DFT results

Within r²SCAN with HSE06's shift, a-Al0.8Ca0.2O0.685N0.476 (remark: a learned potential made the glass) is found to have a calculated E_g (Tauc) of 4.374 eV and a refractive index at 633 nm of 1.875.
amorphous Hf72Ta28 oxide was studied in r²SCAN with HSE06's shift (remark: a learned potential made the glass), where its calculated E_g (Tauc) equals 5.002 eV and its refractive index at 633 nm equals 2.100.
Within r²SCAN with HSE06's shift, amorphous 50.4Ta2O5–40.6ZnO–9SiO2 (mol%) (remark: a learned potential made the glass) is found to have a calculated E_g (Tauc) of 4.756 eV and a refractive index at 633 nm of 2.030.
amorphous 53.8SnO2–17Ga2O3–18.7ZnO–10.5HfO2 (mol%) was studied in r²SCAN with HSE06's shift (remark: a learned potential made the glass), where its calculated E_g (Tauc) equals 2.654 eV and its refractive index at 633 nm equals 2.025.
amorphous Ge27Te46Se27 was studied in r²SCAN with HSE06's shift (remark: a learned potential made the glass; this method failed a lab check: Tauc gap, between like materials), where its calculated E_g (Tauc) equals 0.889 eV.
Within r²SCAN with HSE06's shift, a-Si0.62Y0.38O0.962N0.565 (remark: a learned potential made the glass) is found to have a calculated E_g (Tauc) of 4.753 eV and a refractive index at 633 nm of 1.910.
a-Si0.75Al0.25O0.401N0.982 was studied in r²SCAN with HSE06's shift (remark: a learned potential made the glass), where its calculated E_g (Tauc) equals 4.946 eV and its refractive index at 633 nm equals 1.898.
a-Si39Ge25S36 was studied in r²SCAN with HSE06's shift (remark: a learned potential made the glass; this method failed a lab check: Tauc gap, between like materials), where its calculated E_g (Tauc) equals 1.330 eV.
Within r²SCAN with HSE06's shift, amorphous Ge47Se40Te13 (remark: a learned potential made the glass; this method failed a lab check: Tauc gap, between like materials) is found to have a calculated E_g (Tauc) of 0.788 eV.
Within r²SCAN with HSE06's shift, amorphous 36.1Ta2O5–49TiO2–15GeO2 (mol%) (remark: a learned potential made the glass) is found to have a calculated E_g (Tauc) of 4.391 eV and a refractive index at 633 nm of 2.149.
Within r²SCAN with HSE06's shift, a-Si0.76Al0.24O0.629N0.834 (remark: a learned potential made the glass) is found to have a calculated E_g (Tauc) of 4.897 eV and a refractive index at 633 nm of 1.826.
amorphous 66.7HfO2–20Al2O3–13.3Ta2O5 (mol%) was studied in r²SCAN with HSE06's shift (remark: a learned potential made the glass), where its calculated E_g (Tauc) equals 5.072 eV and its refractive index at 633 nm equals 1.992.